Calculated properties

SmTlS$_2$ (space group R$\bar{3}$m, No. 166), Bi$_{\mathrm{Sm}}$ defect, site fraction 1/7; optPBE-vdW; N(E) within ~0.4 eV of E$_F$ 1.205 states/eV per atom; electron spin polarization in an energy window around E$_F$ 88.69 %; total spin magnetic moment of the cell 30.33 μ_B; maximum site-projected spin moment 5.145 μ_B